r²SCAN gives B1 neptunium monoselenide(110) surface (10.1 Å thick film) (remark: doubtful: it includes the strain energy of another functional's geometry) a surface energy of 0.67 J/m2.
rev-vdW-DF2 predicts that Br₈NbO₂TaTl₂ (space group No. 1) (remark: doubtful) has an electron effective mass of 0.87 m_e.